Computed values

Mo2O8AsF (P-42_1m), (001) surface plane | r2SCAN+rVV10 | semilocal ionisation energy 9.34 eV | semilocal electron affinity 6.36 eV